First-principles data

Calculations on Cd2ZnS2Se in P3m1 (under biaxial strain of +0.75% in the (0001) plane) with Stillinger-Weber (force field) yield an energy relative to the unstrained cell of 1.205 meV/atom and a mean in-plane stress, positive in tension of 1.055 GPa.